Calculations on PrHoH2Br4 (P-6m2) with r2SCAN+rVV10 yield a distance to the next valence band of 0.43 eV.

With r²SCAN, we obtain for YSn5 (#59) a colour CIELAB (L*) of 89, a colour CIELAB (a*) of -1, a colour CIELAB (b*) of 1 and a colour CIELAB (C*) of 1.